Simulation summary

Q: What does rev-vdW-DF2 give for WF6 adsorbed at the bare WC(0001) surface terminated by W atoms (coverage 1.14 × 10¹⁴ cm⁻², molecular state) (remark: at best metastable, as a reacted form is lower in r2SCAN+rVV10)?
A: The shortest bond from adsorbate F to surface W is 2.11 Å.